First-principles data

| Crystal | Space group | Case | Method | Index of refraction n(λ → ∞) at the independent-particle level | Static birefringence Δn (IPA) |
|---|---|---|---|---|---|
| cubic Cs2HgCdF6 | Fm-3m | gap: HSE06, wavelength: 589, thickness: 500 | r2SCAN with independent particles and HSE06's gap, at long wavelengths | 1.62 | 0.000 |